First-principles data

CsBa2TaO5 (Immm) / r2SCAN / hole mass (harmonic mean over directions) 2.472 m_e